Simulation summary

We ran LAK on r²SCAN geometries on an In atom (bonded to 5 O; 3.01 Å from the defect) at interstitial H (charge -1; as H on metal; nearest metals Zn at 1.7 Å, Zn at 1.8 Å, Zn at 2.8 Å, Zn at 3.0 Å and In at 3.0 Å) in amorphous multicomponent oxide with In, Ga and Zn cations in a mole ratio of 1:1:2 (remark: such values missed their lab check, which had only other elements; a learned potential made the glass; usually not the lowest form at this charge) and found that its ¹¹⁵In quadrupolar coupling constant C_Q is 293 MHz.

When an In atom (bonded to 6 O; 3.44 Å from the defect) at interstitial H (charge +1; as a hydroxyl; nearest metals Ga at 2.3 Å, In at 2.7 Å, In at 2.7 Å, In at 2.9 Å and In at 2.9 Å) in amorphous In-Ga-Zn oxide (In:Ga:Zn = 3:1:2) is calculated with LAK on r²SCAN geometries (remark: such values missed their lab check, which had only other elements; a learned potential made the glass; includes a lasting rearrangement of the glass), the ¹¹⁵In quadrupolar coupling constant C_Q is -185 MHz.

When an In atom (bonded to 6 O; 3.88 Å from the defect) at an O vacancy holding one H (charge -1; as H on metal; the missing O was bonded to 4 In; nearest metals In at 2.0 Å, In at 2.3 Å, In at 2.3 Å, In at 2.3 Å and In at 3.6 Å) in amorphous In-Ga-O with In:Ga = 3:1 is calculated with r2SCAN meta-GGA (remark: such values missed their lab check, which had only other elements; a learned potential made the glass; it may ionize in a larger cell; metals trap two of the electrons, and in HSE06 such forms are almost never as stable as charge +1; the sign means little, as η is near 1), the ¹¹⁵In quadrupolar coupling constant C_Q is -212 MHz and the EFG tensor asymmetry is 0.99.

When an In atom (bonded to 6 O at 2.07 to 2.23 Å) in amorphous In-Ga-O with In:Ga = 2:1 (sample 8, generated by quenching, no defect introduced) is calculated with HSE06 on r²SCAN geometries (remark: such values missed their lab check, which had only other elements; a learned potential made the glass), the ¹¹⁵In quadrupolar coupling constant C_Q is 180 MHz.

When an In atom (bonded to 6 O at 2.08 to 2.38 Å) in amorphous In-Ga-O with In:Ga = 1:1 (sample 8, generated by quenching, no defect introduced) is calculated with r2SCAN meta-GGA (remark: such values missed their lab check, which had only other elements; a learned potential made the glass), the ¹¹⁵In quadrupolar coupling constant C_Q is 283 MHz and the EFG tensor asymmetry is 0.43.

When an In atom (bonded to 5 O; to 6 O without the defect; 2.48 Å from the defect) at an O vacancy (charge 0; the missing O was bonded to 3 In and 1 Zn; nearest metals In at 2.0 Å, Zn at 2.4 Å, In at 2.5 Å, In at 2.5 Å and In at 3.0 Å) in amorphous multicomponent oxide with In, Ga and Zn cations in a mole ratio of 1:3:6 is calculated with LAK on r²SCAN geometries (remark: such values missed their lab check, which had only other elements; a learned potential made the glass; it may ionize in a larger cell; the sign means little, as η is near 1), the ¹¹⁵In quadrupolar coupling constant C_Q is -163 MHz.

When an In atom (bonded to 4 O and 1 H; to 5 O without the defect; 1.79 Å from the defect) at an O vacancy holding one H (charge +1; as H on metal; the missing O was bonded to 2 In and 2 Zn; nearest metals Zn at 1.5 Å, In at 2.2 Å, In at 2.3 Å, Zn at 2.3 Å and Zn at 3.4 Å) in amorphous multicomponent oxide with In, Ga and Zn cations in a mole ratio of 3:1:1 is calculated with HSE06 on r²SCAN geometries (remark: such values missed their lab check, which had only other elements; a learned potential made the glass), the ¹¹⁵In quadrupolar coupling constant C_Q is -337 MHz.

We ran HSE06 on r²SCAN geometries on an In atom (bonded to 5 O; to 6 O without the defect; 3.45 Å from the defect) at an O vacancy with one H 6.8 Å away (charge +1; as H on metal; the missing O was bonded to 2 In, 1 Ga and 1 Zn; the metals nearest to the vacant site are Zn at 1.9 Å, In at 1.9 Å, Ga at 2.3 Å, In at 2.5 Å and In at 3.4 Å) in amorphous multicomponent oxide with In, Ga and Zn cations in a mole ratio of 3:2:1 (remark: such values missed their lab check, which had only other elements; a learned potential made the glass; includes a lasting rearrangement of the glass) and found that its ¹¹⁵In quadrupolar coupling constant C_Q is 141 MHz.

We ran LAK on r²SCAN geometries on an In atom (bonded to 5 O; 3.70 Å from the defect) at an O vacancy (charge +2; the missing O was bonded to 4 In; nearest metals In at 2.1 Å, In at 2.2 Å, In at 2.5 Å, In at 2.6 Å and Zn at 3.4 Å) in amorphous In-Ga-Zn oxide (In:Ga:Zn = 10:1:1) (remark: such values missed their lab check, which had only other elements; a learned potential made the glass) and found that its ¹¹⁵In quadrupolar coupling constant C_Q is 320 MHz.

We ran r2SCAN meta-GGA on an In atom (bonded to 6 O; 3.97 Å from the defect) at an O vacancy holding one H (charge +1; as H on metal; the missing O was bonded to 2 In and 1 Ga; nearest metals Ga at 1.7 Å, In at 2.4 Å, In at 2.6 Å, In at 3.3 Å and In at 3.6 Å) in amorphous multicomponent oxide with In, Ga and Zn cations in a mole ratio of 4:1:1 (remark: such values missed their lab check, which had only other elements; a learned potential made the glass) and found that its ¹¹⁵In quadrupolar coupling constant C_Q is 282 MHz and its EFG tensor asymmetry is 0.42.

We ran LAK on r²SCAN geometries on an In atom (bonded to 5 O and 1 H; to 5 O without the defect; 1.82 Å from the defect) at interstitial H (charge -1; as H on metal; nearest metals In at 1.8 Å, In at 1.8 Å, In at 3.2 Å, In at 3.5 Å and In at 3.6 Å) in amorphous In-Zn-O with In:Zn = 2:1 (remark: such values missed their lab check, which had only other elements; a learned potential made the glass; usually not the lowest form at this charge; includes a lasting rearrangement of the glass) and found that its ¹¹⁵In quadrupolar coupling constant C_Q is 192 MHz.

When an In atom (bonded to 6 O; 3.69 Å from the defect) at an O vacancy with one H 2.6 Å away (charge -1; as H on metal; the missing O was bonded to 1 In, 1 Ga and 1 Zn; the metals nearest to the vacant site are In at 1.5 Å, Ga at 1.6 Å, Ga at 2.6 Å, Ga at 3.5 Å and Ga at 3.6 Å) in amorphous InGaZnO<sub>4</sub> is calculated with LAK on r²SCAN geometries (remark: such values missed their lab check, which had only other elements; a learned potential made the glass; the structure isn't a minimum in HSE06; metals trap two of the electrons, and in HSE06 such forms are almost never as stable as charge +1), the ¹¹⁵In quadrupolar coupling constant C_Q is -107 MHz.

We ran r2SCAN meta-GGA on an In atom (bonded to 5 O; 3.66 Å from the defect) at an O vacancy holding two H (charge +2; as one H on metal and a hydroxyl; the missing O was bonded to 2 In and 2 Zn; nearest metals In at 1.9 Å, Zn at 2.1 Å, Zn at 2.2 Å, In at 2.6 Å and Zn at 3.7 Å) in amorphous In-Ga-Zn oxide (In:Ga:Zn = 5:1:3) (remark: such values missed their lab check, which had only other elements; a learned potential made the glass) and found that its ¹¹⁵In quadrupolar coupling constant C_Q is -144 MHz and its EFG tensor asymmetry is 0.75.

We ran LAK on r²SCAN geometries on an In atom (bonded to 5 O and 1 H; to 5 O without the defect; 2.18 Å from the defect) at an O vacancy holding two H (charge 0; as two H on metals; the missing O was bonded to 3 In; nearest metals In at 2.0 Å, In at 2.1 Å, In at 2.2 Å, In at 3.3 Å and Zn at 3.3 Å) in amorphous In-Zn-O with In:Zn = 5:1 (remark: such values missed their lab check, which had only other elements; a learned potential made the glass) and found that its ¹¹⁵In quadrupolar coupling constant C_Q is 287 MHz.

We ran HSE06 on r²SCAN geometries on an In atom (bonded to 5 O; 3.67 Å from the defect) at an O vacancy holding two H (charge 0; as two H on metals; the missing O was bonded to 3 In and 1 Zn; nearest metals In at 1.7 Å, Zn at 2.3 Å, In at 2.4 Å, In at 2.7 Å and In at 3.6 Å) in amorphous In-Zn-O with In:Zn = 1:3 (remark: such values missed their lab check, which had only other elements; a learned potential made the glass) and found that its ¹¹⁵In quadrupolar coupling constant C_Q is 273 MHz.

When an In atom (bonded to 5 O; 3.08 Å from the defect) at an O vacancy (charge +2; the missing O was bonded to 1 In, 1 Ga and 1 Zn; nearest metals Ga at 1.9 Å, Zn at 2.1 Å, In at 3.0 Å, In at 3.1 Å and In at 3.4 Å) in amorphous multicomponent oxide with In, Ga and Zn cations in a mole ratio of 1:2:1 is calculated with HSE06 on r²SCAN geometries (remark: such values missed their lab check, which had only other elements; a learned potential made the glass; the structure isn't a minimum in HSE06; includes a lasting rearrangement of the glass; the sign means little, as η is near 1), the ¹¹⁵In quadrupolar coupling constant C_Q is -202 MHz.